Calculated properties

Q: What does MACE-MPA-0 (machine-learned potential) give for YCo2Al2 (I4/mmm)?
A: The second-order elastic constant C44 is 51.51 GPa, the VRH Poisson's ratio is 0.322, the vL (polycrystal) is 5.735 km s⁻¹, the transverse elastic wave velocity in the polycrystal is 2.938 km s⁻¹ and the Debye temperature (elastic) is 388.1 K.

Q: What does r2SCAN meta-GGA give for V3NiGe2Si2 (Pmm2)?
A: The theoretical bandgap energy is 0.00 eV.

Q: What does PET-OMat-S+D3(BJ) (machine-learned potential) give for KNaBeGeCl6 (R3) (ε_biax = +2% in the (0001) plane)?
A: The ΔE vs. the undeformed cell is 1.453 meV per atom and the direction-averaged in-plane stress σip (positive for tension) is 0.413 GPa.

Task: estimate the r2SCAN meta-GGA result for MnZrO3 (R3c).
Answer: ΔEf -3.03 eV/atom

Task: estimate the HSE06 hybrid DFT result for Ti3C2O (C2/m).
Answer: Debye temperature (elastic) 918.6 K

Task: estimate the PET-OMAD-S+D3(BJ) (machine-learned potential) result for Sc6S2Se2Te5 (C2/m) (under 0.5 GPa).
Answer: volume per atom 24.0 Å^3/atom

Task: estimate the r2SCAN meta-GGA result for CuHg2AlTe4 (Pmn21).
Answer: volume per atom 31.2 Å^3/atom

Q: What does DFT (PBEsol) give for Ba4Sr6PdPt (Pmmm)?
A: The unit-cell parameter a is 4.399 angstrom, the unit-cell parameter b is 5.943 angstrom, the cell length c is 21.83 angstrom, the density is 4.006 g/cm^3 and the mean nearest-neighbor separation is 3.418 angstrom.

Task: estimate the DFT-LDA result for NpCuSbO (P4/nmm).
Answer: D(E) averaged from about 0.2 eV below to about 0.2 eV above EF 1.490 states/eV per atom, near-EF spin polarization 88.26 % and highest spin moment of any atom 3.369 Bohr magnetons

Task: estimate the PET-OMAD-S (machine-learned potential) result for Sc4IrPt2Zn (R-3m).
Answer: incompressibility 128 GPa

Q: What does DFT (PBEsol) give for Fe2Mn (C2/m)?
A: The volume per atom is 10.4 Å^3/atom.

Task: estimate the r2SCAN meta-GGA result for β-lithium nitride ([11-20], [1-100] shear strain component = +1.5%).
Answer: direction-averaged hole mass mh (harmonic mean) 1.225 m₀, ΔE vs. the undeformed cell -0.039 meV per atom and shearing stress (τ) 0.566 GPa

Q: What does DFT (PBEsol) give for Cu5AgSe (P4/mmm)?
A: The second-order elastic constant C33 is 165.8 GPa, the second-order elastic constant C44 is 29.51 GPa, the VRH Poisson's ratio is 0.391, the vL (polycrystal) is 4.330 km s⁻¹, the transverse elastic wave velocity in the polycrystal is 1.835 km s⁻¹ and the Debye temperature (elastic) is 256.9 K.

Task: estimate the WC result for BiTe (Fm-3m) (-0.75% biaxial strain in the (001) plane).
Answer: D(E) averaged from about 0.2 eV below to about 0.2 eV above EF 0.748 states/eV per atom, average Fermi velocity 12.31 10⁵ m/s, ΔE vs. the undeformed cell 1.939 meV per atom and direction-averaged in-plane stress σip (positive for tension) -1.129 GPa

Q: What does DFT (PBEsol) give for Li3CrO3H3 (R3) (cell parameters taken from Li3MoO3H3) (remark: doubtful)?
A: The direction-averaged hole mass mh (harmonic mean) is 3.616 m₀.

Task: estimate the HSE06 hybrid DFT result for Hf2NbGa2 (P4/mbm).
Answer: incompressibility 143 GPa